Computed values

MgCdB (space group P-3m1, no. 164) | r2SCAN meta-GGA | volume per atom: 15.2 Å³ per atom
Fe4Sb2O9 (space group P321, no. 150) | r²SCAN+U | volume per atom: 14.1 Å³ per atom
Nb29Se6S4 (space group C2/m) | r2SCAN meta-GGA | volume per atom: 19.0 Å³ per atom
WOsSi (space group F-43m, no. 216) | r2SCAN meta-GGA | volume per atom: 16.6 Å³ per atom
ZrTeO4 (space group P21/c, no. 14) | r2SCAN meta-GGA | volume per atom: 13.5 Å³ per atom
Hf2CN (space group Fd-3m) | r2SCAN meta-GGA | volume per atom: 12.1 Å³ per atom
Pt6Cu2Zn (space group P-31m, no. 162) | r2SCAN meta-GGA | volume per atom: 14.3 Å³ per atom
PrSc7Hf8N16 (space group C2/m, no. 12) | r2SCAN meta-GGA | volume per atom: 11.8 Å³ per atom
Bi2Zr5O13 (space group P21/c) | r2SCAN meta-GGA | volume per atom: 13.1 Å³ per atom
Ti2SiO5 (space group I41/amd, no. 141) | r²SCAN+U | volume per atom: 11.8 Å³ per atom
Hf2ZrO (space group Cc, no. 9) | r2SCAN meta-GGA | volume per atom: 17.4 Å³ per atom
BaSm2WON4 (space group I4/mcm, no. 140) | r2SCAN meta-GGA | volume per atom: 15.4 Å³ per atom